Simulation summary

Task: estimate the AM05 result for a Bi atom occupying a Sn lattice site (3-fold site) in Co₂Sn₃Y₃ [P1̄, No. 2] (1 in every 12 substituted).
Answer: density of states within about 0.4 eV of the Fermi energy 0.712 states/eV per atom

Q: What does DFT (r2SCAN) give for C₇HfNb₂Ta₄ [P1̄, No. 2]?
A: The density of states within about 0.4 eV of the Fermi energy is 0.286 states/eV per atom.

Task: estimate the GFN1-xTB (tight binding) result for a B atom occupying a C lattice site in CGe₃Si [C2/m, No. 12] (1 in every 6 substituted).
Answer: density of states within about 0.4 eV of the Fermi energy 0.148 states/eV per atom

Q: What does hybrid DFT (HSE06) give for Sn2Si6C7Ge [Cm]?
A: The density of states within about 0.4 eV of the Fermi energy is 0.037 states/eV per atom.